According to MS-B86bl, Ta2SrSb2O11 [Cm, #8] (remark: doubtful: it includes the strain energy of another functional's geometry) has a formation energy from the elements of -2.01 eV per atom.